First-principles data

Formula; Symmetry; System; Functional; Remark; Result; lab value
monoclinic InSb3Se6; P21/m, no. 11; (010)-oriented surface, 8.2 Å thin film; HSEsol; -; theoretical minimum direct band gap 1.657 eV; -
orthorhombic Ta2CN; Cmc21, no. 36; (110)-oriented surface, 12.4 Å thin film; vdW-DF3-opt2; -; density of states N(E) averaged over approximately E_F ± 0.2 eV 0.476 states/eV per atom; -
trigonal ZrCl; P-3m1, no. 164; free-standing 2D crystal, 3-layer; HSE06+D3(BJ); -; theoretical band gap 0.00 eV; -
Cd4SSe3; Pmn21; Sb substituting for Se (site 1 of 2), 1 in 12; PBEsol; -; substitution energy E_sub 2.33 eV; -
PtGe2; Pnnm; (110) surface, 8.5 Å film; r²SCAN; -; theoretical band gap 0.00 eV; bulk PtGe2 (Pnnm): band gap 0 eV (metallic, no gap)
rhombohedral BaRh2Sb; R-3m, no. 166; (10-10)-oriented surface, 5.2 Å thin film; PBEsol; -; γ_surf 0.88 J/m^2; -
rhombohedral TaNb3W3Mo; R3m, no. 160; neutral molybdenum-on-niobium antisite (next to 6 Nb and 2 W), 32 atoms/cell; WC; -; density of states N(E) averaged over approximately E_F ± 0.4 eV 0.669 states/eV per atom; -
orthorhombic TaVWSi6; Fmm2, no. 42; -; WC; doubtful: it includes the strain energy of another functional's geometry; formation energy per atom -0.46 eV/atom; -
CaMg14Hf; P4/mmm; neutral Mg vacancy (site 4 of 5), 32-atom cell, from the pure elements; r²SCAN; -; defect formation energy 1.46 eV; -
orthorhombic Ta2NbAsP2; Amm2, no. 38; (010)-oriented surface, 14.9 Å thin film; r2SCAN+D3(BJ)-ATM; -; density of states N(E) averaged over approximately E_F ± 0.2 eV 0.286 states/eV per atom; -
monoclinic Sn4SO2Se3Te2; Pm, no. 6; -; r²SCAN; doubtful: it includes the strain energy of another functional's geometry; energy relative to the composition-weighted average of Sn4S3Se3Te2 and Sn4O3Se3Te2 in their Pm forms 14.15 meV/atom; -
triclinic PdNF; P-1, no. 2; chlorine-on-fluorine substitution, substituted fraction x = 1/12; optPBE-vdW; -; density of states N(E) averaged over approximately E_F ± 0.4 eV 0.304 states/eV per atom; -